Calculated properties

1. cubic LiMgAs (#216): HSE net magnetic moment 0.00 μB/atom
2. half-Heusler ScPdBi: r²SCAN+rVV10 net magnetic moment 0.00 μB/atom